Calculated properties

We ran SCAN+rVV10 on monoclinic Al2B4SbPAs4 in Cm, no. 8 (remark: doubtful) and found that its average electron effective mass is 0.34 m₀.